| crystal | space group | case | functional | remark | result | lab value |
|---|---|---|---|---|---|---|
| AuSnSr | P4/nmm | in the unit cell of SrRhSn | r2SCAN | doubtful: the average over energy may be far from the value at the Fermi level itself, and can even change the other way | average DOS within approximately ±0.2 eV of the Fermi level 0.597 states/eV per atom | - |
| rock-salt gallium(II) telluride | Fm-3m | uniaxial [111] strain of -3%, laterally clamped | r2SCAN | - | average DOS within approximately ±0.2 eV of the Fermi level 0.380 states/eV per atom; average v_F 11.72 10⁵ m/s; strain energy per atom 5.697 meV/atom; applied uniaxial stress (σ > 0 for tension) -2.624 GPa | - |
| KScTe2 | R-3m | - | r2SCAN+D3(BJ)-ATM | - | CBM effective mass 0.64 mₑ | - |
| ordered In0.75Ga0.25Bi | P-43m | - | PBEsol | without LO-TO splitting | maximum zone-center phonon frequency (no LO-TO splitting) 165 1/cm | - |
| AlNaO4Sn | I-4 | - | HSEsol | - | computed VBM–CBM gap 4.68 eV | - |
| Au2HfMg | Fm-3m | - | LAK | - | E_f -0.49 eV atom⁻¹ | - |
| rutile vanadium dioxide | - | at 10 GPa | HSE06 | without LO-TO splitting | maximum zone-center phonon frequency (no LO-TO splitting) 864 1/cm | VO2 (low-temperature phase, P21/c) at ambient pressure: highest zone-centre phonon = 710 cm⁻¹ (infrared-active, E perpendicular to a_m, infrared spectroscopy) |
| CdCsNaTe2 | I-4m2 | - | r2SCAN+D3(BJ) | - | mean atomic volume 35.7 Å^3/atom | - |
| Cd3HgMg2Se6 | P3m1 | - | PBEsol | - | E_f -0.72 eV atom⁻¹ | - |
| Mg2PdPt | P4/mmm | - | optB88-vdW | - | mean atomic volume 16.0 Å^3/atom | - |
| RbS2Tl3 | P-4m2 | at 0.5 GPa | PET-OMat-S (machine-learned potential) | - | mean atomic volume 34.4 Å^3/atom | - |
| InGa3Al2N6 | Cm | - | r2SCAN | - | wavenumber of the lowest-lying optical phonon at the Brillouin zone centre (negative if imaginary) 99.84 1/cm | - |
| AlB3N4 | P-43m | at 16 GPa | LDA | - | computed VBM–CBM gap 3.51 eV | - |
| MgNSc2 | P6_3/mmc | - | PET-OMat-S (machine-learned potential) | - | E_f -0.99 eV atom⁻¹ | - |
| CdH6IrLi | F-43m | - | PBEsol | - | CBM effective mass 0.54 mₑ | - |
| FSe2Ta | Imma | - | HSE06 | doubtful: it includes the strain energy of another functional's geometry | E_f -1.12 eV atom⁻¹ | - |